Na5LaSe4 [I-42d, No. 122] by r²SCAN+rVV10 → E_form -1.38 eV atom⁻¹
NaMn2O4 [C2/c, No. 15] by r²SCAN → E_form -2.02 eV atom⁻¹
MgNi7 [Fm-3m] by r²SCAN → E_form 0.00 eV atom⁻¹
NaVO2 [P63/mmc, No. 194] by r²SCAN → E_form -2.40 eV atom⁻¹
Y2SnSe5 [C2/m, No. 12] by r²SCAN+rVV10 → E_form -1.46 eV atom⁻¹
Cs2MnPdCl6 [Cmcm, No. 63] by r²SCAN+U+rVV10 → E_form -1.66 eV atom⁻¹
Nb5Pt3B [P63/mcm] by PBE → E_form -0.59 eV atom⁻¹
Nb2PdB6 [P6/mmm, No. 191] by r²SCAN → E_form -0.36 eV atom⁻¹
LuSc2Pt4In [R3m, No. 160] by r²SCAN → E_form -1.18 eV atom⁻¹
NaLi2P [P63/mmc, No. 194] by r²SCAN → E_form -0.59 eV atom⁻¹
BaCd2P2 [I4/mmm] by r²SCAN+rVV10 → E_form -0.68 eV atom⁻¹
InF3 [R-3c, No. 167] by r²SCAN+rVV10 → E_form -2.83 eV atom⁻¹ [expt.: formation enthalpy = -1189 kJ/mol]
MgVO3 [Cmcm] by r²SCAN+rVV10 → E_form -2.83 eV atom⁻¹
ZrI3 [R32, No. 155] by r²SCAN+D4 → E_form -1.08 eV atom⁻¹ [expt.: ZrI3 (phase not stated): formation enthalpy = -397.48 kJ/mol (298 K)]
CoPt4SnSe12 [C2/m, No. 12] by r²SCAN → E_form -0.42 eV atom⁻¹
MnCrIr2O5F3 [Pmn21] by r²SCAN → E_form -1.85 eV atom⁻¹